Simulation summary

formula & symmetry & functional & result \\
\hline
CaPd7Au4 & P-1 & r2SCAN & PDOS(EF) of calcium 3d orbitals per eV per atom of Ca 0.062; PDOS(EF) of palladium 4d orbitals per eV per atom of Pd 0.42; PDOS(EF) of gold 5d orbitals per eV per atom of Au 0.095 \\
Ge2 Pd1 Yb1 & Immm, No. 71 & r2SCAN & PDOS(EF) of ytterbium 5d orbitals per eV per atom of Yb 0.32; PDOS(EF) of ytterbium 4f orbitals per eV per atom of Yb 1.24; PDOS(EF) of palladium 4d orbitals per eV per atom of Pd 0.17; PDOS(EF) of germanium 4s orbitals per eV per atom of Ge 0.029; PDOS(EF) of germanium 4p orbitals per eV per atom of Ge 0.27 \\